When an O atom (bonded to 3 In; 3.20 Å from the defect) at interstitial H (charge +1; as a hydroxyl; nearest metals In at 2.5 Å, In at 2.5 Å, In at 2.6 Å, In at 3.1 Å and Ga at 3.3 Å) in In-Ga-Zn oxide (amorphous, 3:2:1 metal atomic ratio) is calculated with DFT-r2SCAN (remark: not checked against measurements; a learned potential made the glass; without the cell's charged background, about 0.2 eV higher per unit of positive charge; with the core hole its sign may differ), the O 1s binding energy shift in the initial-state approximation, relative to the O mean in the pristine film is -0.14 eV and the initial-state O 1s core-level binding energy shift relative to the same atom in the defect-free structure is 0.34 eV.
When interstitial Ru (Ru$_\text{i}$) in rutile MgF$_{2}$ (optimal growth conditions for doping, Ru at 0 eV on a chemical-potential scale where the pure element is 0) is calculated with r²SCAN with HSE06 band edges (remark: a lower state may be missing; not checked against measurements), the formation energy in the +1 charge state with the Fermi level at the valence band maximum is 1.96 eV, the formation energy in the 0 charge state with the Fermi level at the valence band maximum is 8.70 eV, the formation energy in the -1 charge state with the Fermi level at the valence band maximum is 16.98 eV and the formation energy in the -2 charge state with the Fermi level at the valence band maximum is 25.82 eV.
When an O atom (neighbours Ga at 1.85 Å (which has 4 O), Ga at 1.87 Å (4 O), Zn at 1.92 Å (3 O); 2.66 Å from the defect) at an O vacancy holding one H (charge +1; as H on metal; the missing O was bonded to 2 In, 1 Ga and 1 Zn; nearest metals Zn at 2.0 Å, In at 2.2 Å, In at 2.3 Å, Ga at 2.5 Å and In at 3.3 Å) in In-Ga-Zn oxide (amorphous, 1:2:1 metal atomic ratio) is calculated with DFT-r2SCAN (remark: not checked against measurements; a learned potential made the glass; without the cell's charged background, about 0.2 eV higher per unit of positive charge; with the core hole its sign may differ), the O 1s binding energy shift in the initial-state approximation, relative to the O mean in the pristine film is 0.29 eV and the initial-state O 1s core-level binding energy shift relative to the same atom in the defect-free structure is 0.41 eV.
When the reaction CoCl$_{2}$* → CoCl* + Cl* on Si-terminated CoSi$_{2}$(111) precovered with 9.0 Cl per nm² (slab area 1.12 × 10⁻¹⁴ cm² per cell) is calculated with rev-vdW-DF2 (remark: this method puts whole depositions too far uphill; the surface itself rearranges; the layer rearranges into a higher form than its reference, and a lower one may exist; an adsorbed state may be short-lived; may include a further rebuilding of the surface), the reaction energy for separately adsorbed reactants and products is 0.00 eV.
When CHNH on θ-CuAl$_{2}$(101), Al/Cu termination is calculated with rev-vdW-DF2, the N-H bond length of the adsorbed species is 1.03 angstrom.
We ran transition-state theory on r²SCAN+rVV10 with RPBE's prefactor on a single Ag adatom at a close-packed step of Ni(100) (remark: this method missed its lab check on barriers) and found that its Γ$_{edge}$ per path for hops along the step foot at 25 °C is 1.4e+08 s⁻¹, its Γ$_{edge}$ per path for hops along the step foot at 100 °C is 9.7e+08 s⁻¹, its Γ$_{edge}$ per path for hops along the step foot at 250 °C is 8.6e+09 s⁻¹ and its Γ$_{edge}$ per path for hops along the step foot at 400 °C is 2.9e+10 s⁻¹.
We ran DD-PBE0 on HSE06 geometries on B on Si's site next to Mg on Si's site in 4H-SiC (P63mc) (4H polytype, charge -1, spin 1, on the quasi-cubic site of Si and the quasi-cubic site of Si, about C1 symmetry, nucleus: C with 3 Si at 1.83 Å and 1 Mg at 2.09 Å, 3.6 Å from the atom with the most spin) (remark: the ground state is unsure) and found that its carbon-13 contact hyperfine coupling is 5.59 MHz, its axial component b of the carbon-13 hyperfine tensor (A∥ = a + 2b) is 5.61 MHz and its spin density integrated over the atom's Voronoi cell is 0.116 electrons.
When a bilayer of H-WSeTe (Te-W-Se from the bottom) on H-WSeTe (Se-W-Te from the bottom) sliding from AbA BcB to AbA CaC stacking (site order: bottom to top, uppercase = anion) is calculated with r²SCAN+rVV10 (remark: this method missed its lab check), the shear domain wall thickness in the FK model is 4.54 nm.
We ran PBEsol on r²SCAN geometries on Hf diffusing by the vacancy mechanism in RuTi (Pm$\bar{3}$m, #221) (substitutional on the Ti site, paired with V_Ti) (remark: not checked against measurements; activation energies built on it missed their lab check) and found that its migration energy for three-dimensional diffusion is 2.77 eV and its peak energy of the highest impurity–vacancy exchange step, measured from the most strongly bound impurity–vacancy pair is 2.77 eV.
When (10$\bar{1}$0) cleavage of Os (P6$_{3}$/mmc, #194) is calculated with DFT-r2SCAN (remark: this method missed its lab check; r2SCAN probably overstates the clean faces' magnetism; leaves out plastic flow and lattice trapping), the lowest mode-I Griffith critical stress intensity K$_{G}$ among all crack-front directions is 2.30 MPa m^0.5 and the Griffith K_Ic for the toughest crack-front direction is 2.31 MPa m^0.5.
When one Ne atom in amorphous-phase TiSi$_{2}$O$_{6}$ (at one cell's bottleneck, in a ring of 2 Ti, 4 Si and 6 O atoms, centred 1.91 Å from the nearest atom of the undisturbed glass, closest contact Ne to O 2.45 Å) is calculated with rev-vdW-DF2 on r²SCAN+rVV10 geometries (remark: not checked against measurements; a learned potential made the glass), the permeation barrier (highest point on the lowest-barrier path through the glass, relative to the free gas) is 0.52 eV.
When the surface reaction CHCCHCC(ads) → CCCHCC(ads) + H(ads) on Al/Co-terminated CoAl(110) initially covered with 4.4 O adatoms per nm² (slab area 0.91 × 10⁻¹⁴ cm² per cell) is calculated with r²SCAN+rVV10//rev-vdW-DF2 (remark: the same calculation in rev-vdW-DF2 missed its lab check on clean surfaces' barriers; the layer rearranges into a lower form than its reference; the energy of spin polarization is rev-vdW-DF2's; counts from the reactant's rearranged layer; the slab's lower magnetic state isn't used), the activation energy of the reverse reaction from the separately adsorbed products is 1.12 eV.
When the ligand transfer O* + PF5 → O-PF4* + F*, which hands F to a top Sn atom (originally bonded to 5 O) on adsorbate-free rutile-type SnO$_{2}$(110) (periodic surface cell, 1.29 nm² in area) is calculated with rev-vdW-DF2//r²SCAN+rVV10 (remark: not checked against measurements; sensitive to the slab's thickness), the pre-reaction adsorption energy, negative for a bound state is -1.38 eV and the energy of reaction, separated reactants to product is -1.41 eV.
When a free-standing (001) film of 6 cation layers cut from monoclinic (P21/c) ZrO2 (2×1 cell, bare, doped with 2 La for Zr and 1 O vacancy per 54 Å² cell, dopants in the outermost cation layer) is calculated with one-shot HSE06 on r²SCAN+rVV10 orbitals and geometries (remark: the same calculation in r2SCAN+rVV10 missed its lab check; includes a lasting rearrangement of the host; the doped film is only metastable with the dopants in the middle), the E$_{seg}$(La) relative to mid-slab sites (negative if the segregated site is preferred) is -1.032 eV per La.
When Cr in solid solution in TiB$_{2}$ (P6/mmm, #191) (chemical potentials bounded by the elemental phases or spontaneous vacancy formation, competing compounds not considered) is calculated with optB86b-vdW on r²SCAN geometries (remark: the same calculation in r2SCAN missed its lab check; may not be converged with the cell's size; this route is in doubt), the Ti-rich equilibrium activation enthalpy of diffusion via V_Ti, with its most stable site as the zero of energy is 10.50 eV and the equilibrium E$_{a}$ for Ti-vacancy-assisted diffusion from the ground-state site, B-rich is 7.21 eV.
When Ta incorporated on the Al sublattice (Ta$_\text{Al}$) in alpha-Al$_{2}$O$_{3}$ (charge -1, spin 3/2, about C3 symmetry, nucleus: O with 3 Al at 1.79 to 1.92 Å and 1 Ta at 2.11 Å, 2.11 Å from the atom with the most spin, mean of 3 alike) is calculated with DFT-HSE06, the oxygen-17 hyperfine interaction tensor eigenvalue closest to zero is -0.78 MHz, the ¹⁷O principal hyperfine coupling constant (middle by magnitude) is -2.05 MHz, the oxygen-17 hyperfine interaction tensor eigenvalue farthest from zero is 4.73 MHz and the core-polarization contribution to the ¹⁷O isotropic hyperfine coupling constant is 1.71 MHz.